Calculated properties

a tetragonal Hf$_{4}$ZrC$_{5}$(100) slab (I4/m) (14.6 Å slab) was studied in HISS, where its work function equals 4.03 eV.
Within r2SCAN meta-GGA, a tetragonal RhCo$_{2}$Ni(100) slab (I4/mmm) (7.1 Å slab) is found to have a work function of 4.67 eV.